4H-SiC, complex formed by Cl substituting for C and a C-on-Si antisite defect, on the hexagonal site of C and the quasi-cubic site of Si, magnetic moment 0 μB at charge +3 and 1 μB at charge +2, metastable configuration at charge +2 / DD-r2SCAN (remark: such values missed their lab check) / vertical photoluminescence energy for electron capture at charge +3 2.12 eV / optical ionization energy (vertical) for electron detrapping from charge +2 2.91 eV / vertical luminescence energy for valence-band hole capture, initial defect charge +2 0.59 eV / vertical optical ionization energy, hole to the valence band, initial charge state +3 1.38 eV